loss of one H atom from adsorbed CHCHCHC(CH)CHC to the Rh(111) surface, leaving CCHCHC(CH)CHC* and H* by harmonic transition-state theory on r2SCAN+rVV10//rev-vdW-DF2 (remark: the same calculation in rev-vdW-DF2 missed its lab check on barriers; the slab's lower magnetic state isn't used) → log10 of the forward rate constant in s⁻¹ at 200 °C 10.0, log10 of the forward rate constant in s⁻¹ at 300 °C 10.6, log10 of the forward rate constant in s⁻¹ at 400 °C 11.0, log₁₀(k_−1/s⁻¹), reverse step, per site with θ = 1 for each reacting adsorbate, T = 300 °C 7.8
Sc4NCl6 (Pbam), r²SCAN meta-GGA geometry, axes labelled b, a, c from longest to shortest by DFT (r2SCAN) → mean Fermi velocity v_F 2.95 ×10⁵ m/s